At the DFT-r2SCAN level, Ge3Pd2Pt4 (space group Amm2) shows an average distance between Pd and its 10 nearest neighbours of 2.814 Å.